TiSi₂ (titanium disilicide) [#70], interstitial argon (Arᵢ) diffusion, Ar_Si at rest (Si ejected), cell setting with a shortest and c longest by r²SCAN+rVV10 on rescaled r²SCAN geometries (remark: not checked against measurements; the small cell strains the interstitial, raising its energy; the small cell strains the saddle, raising its energy; an unconverged hop may be higher; a lower path may have been missed; by separate channels that join only at a higher energy) → migration barrier for diffusion within the (010) plane (without zero-point energy) 1.03 eV, migration barrier for diffusion within the (010) plane (with zero-point energy from r2SCAN) 1.03 eV
ZrSi₂ (zirconium disilicide) [#63], interstitial helium (Heᵢ) diffusion by r2SCAN (remark: not checked against measurements; reaching this path from the most stable site may cost more) → migration barrier for diffusion within the (010) plane (without zero-point energy) 1.47 eV, migration barrier for diffusion within the (010) plane (with zero-point energy) 1.41 eV